Calculated properties

C1 In5 N1 P3 in Cm
functional: PET-OMAD-S (machine-learned potential)
remark: doubtful: the cell and its end members may not have kept one structure
energy of mixing from In5CN4 and In5CP4 in the I4/m structure: 63.33 meV/atom